| Crystal | Space group | System | Theory | Result |
|---|---|---|---|---|
| Ta3GaSi5 | C2 | (1 3 -1) facet | r²SCAN | surface energy per unit area 2.13 J m-2 |
| Lu5Co6Ni5 | Imm2 | - | r²SCAN | ρ_calc 10.98 g/cm³; formation energy ΔEcp relative to the most competing phases 41 meV atom⁻¹; cohesive energy Ec 4.86 eV per atom; N(EF) 0.61 per eV per atom |
| Ti3CrC4 | P6_3/mmc | - | r²SCAN | highest magnetic moment on any atom 0.73 μB; volume magnetization μ0M 0.00 T; absolute DOS spin polarization at EF 0.00 %; E(lowest non-FM order) − E(FM) -21 meV per magnetic atom |
| La4CuGaAs2F2 | P6_3/mmc | - | r²SCAN | formation energy from the elements -2.06 eV per atom |
| Sn3SiO4(PO4)2 | P1 | - | r²SCAN | volume 13.6 Å^3/atom |
| Mn2NiPd5 | Cmmm | neutral Mn vacancy defect, manganese chemical potential at its upper limit | r²SCAN | E_form 2.51 eV |
| Ga26PbGeAs26 | R3m | - | r²SCANh | formation energy from the elements -0.44 eV per atom |
| D022 NbNi3 | - | (1 1 1) facet, spin-paired calculation | r²SCAN | surface energy per unit area 2.67 J m-2 |
| SrCa(CO3)2 | R-3 | - | r²SCAN | ρ_calc 3.10 g/cm³; formation energy ΔEcp relative to the most competing phases 22 meV atom⁻¹; cohesive energy Ec 6.02 eV per atom |
| Mn6In2B | P-3m1 | - | r²SCAN | ρ_calc 7.01 g/cm³; formation energy ΔEcp relative to the most competing phases 57 meV atom⁻¹; cohesive energy Ec 3.44 eV per atom; N(EF) 0.41 per eV per atom |
| Co6Ir4Zn2Ga7Al | C2/m | - | PBEsol | bulk modulus B0 213 GPa |
| Sr6In2NF | I4/mmm | (0 0 1) facet | r²SCAN | surface energy per unit area 0.58 J m-2 |